Computed values

## NiPd3Pt2Si3 (space group Amm2, no. 38)
WC results
remark: doubtful: it includes the strain energy of another functional's geometry
heat of formation: -0.71 eV/atom